| Compound | Space group | Method | Remark | Result |
|---|---|---|---|---|
| CoWSb2 | P6_3/mmc | DFT (PBEsol) | without LO-TO splitting | ω_max(Γ) 245 cm⁻¹ |
| ScCo2Ga2 | I4/mmm | r2SCAN meta-GGA | - | density 6.767 g/cm3; average nearest-neighbor distance ⟨dNN⟩ 2.440 angstrom; lattice parameter a 3.930 angstrom; lattice parameter c 9.604 angstrom; average of the 16 shortest interatomic distances from the Sc site 3.069 angstrom |